Computed values

Within r2SCAN, an O atom (bonded to 1 In and 2 Ga at 1.82 to 2.23 Å) in low-density a-InGaZnO4 (ρ = 4.75 g/cm³) (quenched structure 8, no defects) (remark: such values missed their lab check; a learned potential made the glass) is found to have a ¹⁷O NMR quadrupolar coupling parameter C_Q of 5.11 MHz and an electric field gradient asymmetry parameter of 0.73.